1. NbCoNiAl [#216], pressure: 3 GPa: PBEsol net magnetization 0.18 μB/atom
2. ZrNbVN3 [#182]: HSE06 net magnetization 0.15 μB/atom